crystal	symmetry	case	theory	remark	result
ordered In0.5Al0.5N	R3m	(11-20)-oriented surface, 5.0 Å film	PBEsol+D3	doubtful: it includes the strain energy of another functional's geometry	surface energy 1.97 J/m2
titanium tantalum silicide TiTaSi4	Amm2	(010)-oriented surface, 5.3 Å film	DFT-LDA	-	near-Fermi-level density of states (DOS, window half-width ≈ 0.2 eV) 0.640 states/eV per atom
tin fluoride SnF4	I4/mmm	ultrathin sheet, 3 layers	HSE06@PBE	-	computed energy gap 5.93 eV
Sn2F3I	Cmcm	(110)-oriented surface, 12.2 Å film	DFT (PBE)	-	ionisation energy 5.31 eV
Sn2GeSe6	-	ultrathin sheet	DFT (PBEsol)	-	computed energy gap 0.33 eV
Hf3Si3N8	R3	C substituting for N (next to 3 Si), 12.5% C	DFT (PBE)	-	computed largest energy gap near the Fermi level 0.990 eV
half-Heusler TaCoSb	-	neutral missing Ta atom, 24-atom cell, from the pure elements	PET-MAD-S 1.6 (machine-learned potential)	-	formation energy -2.72 eV
silver bismuth iodide AgBiI4	Imma	-	PET-MAD-S 1.6+D3(BJ) (machine-learned potential)	-	average volume per atom 37.6 Å³ per atom